DFT results

When near-interface V_O, SiO2 on Si-strained Si0.5Ge0.5(001) (in a-SiO2, 5.6 Å from interface 1, site bonded to 2 Si, E_F at the Si0.5Ge0.5 VBM, referenced to molecular O2) is calculated with HISS (remark: one site in one model; not checked against measurements), the formation energy (q = 0) is 6.40 eV.